DFT results

TiMn₂O₆ (space group P3̄1m)
functional: r2SCAN+U
theoretical shear strength of the (001) planes in the a direction: 29.66 GPa
shear strain corresponding to the ideal shear strength: 30 %